DFT results

When monoclinic PtPd2NiSi4 (Pm, monoclinic) (+1% biaxial strain in the (001) plane) is calculated with MACE-MPA-0 (machine-learned potential), the average volume per atom is 14 Å³/atom.

When monoclinic NaKH2O2 (Pm, monoclinic) is calculated with GGA-PBEsol (remark: doubtful), the orientationally averaged effective hole mass (harmonic average) is 1.617 m₀.

We ran GFN1-xTB (tight binding) on orthorhombic ordered Si0.5Ge0.5 (Pmma, orthorhombic) (-1% biaxial strain in the (001) plane) and found that its average volume per atom is 23 Å³/atom.

We ran GGA-PBE on tetragonal ordered Zr0.75Ti0.25O2 (I-42m, tetragonal) (-0.75% biaxial strain in the (001) plane) and found that its electron band mass is 2.85 m₀.